Calculations on Be diffusion via vacancies in zirconium mononitride [Fm-3m, #225] (occupying the Zr lattice site, associated with a missing Zr atom) with RPBE on r²SCAN geometries (remark: the same calculation in r2SCAN missed its lab check) yield a Q at fixed vacancy concentration of 2.61 eV.